| compound | symmetry | case | theory | remark | result |
|---|---|---|---|---|---|
| BaAl2TiO6 | R-3, rhombohedral | - | mTASK | - | calculated smallest direct gap 4.525 eV |
| La3Se2SF3 | R32 | - | optPBE-vdW | - | volume 21.3 Å³/atom |
| Ti4V4C3N | I4mm, tetragonal | - | MACE-MPA-0 (machine-learned potential) | without LO-TO splitting | top optical phonon 634 cm-1 |
| AgBiF4 | I41/amd | +1.6% biaxial strain in the (001) plane | r2SCAN | - | calculated smallest direct gap 3.558 eV |
| Mg2Cd2Hg2TeS5 | C2, monoclinic | under uniaxial strain of -1.5% in the [010] direction | r2SCAN | - | lowest optical phonon at the zone centre (negative if imaginary) 18.11 cm⁻¹ |
| Cs2KRbAu2P2 | Pm | - | WC | - | volume 31.0 Å³/atom |
| Ti3NbPd8 | Immm, orthorhombic | - | r2SCAN | - | energy of formation -0.60 eV/atom |
| Zr2CuH2 | I4/mmm | on the lattice of Zr2PdH2 | PBEsol | - | lowest optical phonon at the zone centre (negative if imaginary) 127.5 cm⁻¹ |
| Cs2KGaF6 | Fm-3m, cubic | - | LDA | doubtful: it includes the strain energy of another functional's geometry | energy of formation -3.03 eV/atom |
| CsPSSe2 | Immm | +0.8% uniaxial strain along [100] | r2SCAN+SOC | - | volume 34.3 Å³/atom |
| BaPdTe | I41md, tetragonal | - | HISS | - | calculated band gap 1.29 eV |
| MgZn4S3Te2 | Imm2 | -2% uniaxial strain along [100] | PBEsol | - | lowest optical phonon at the zone centre (negative if imaginary) 37.64 cm⁻¹ |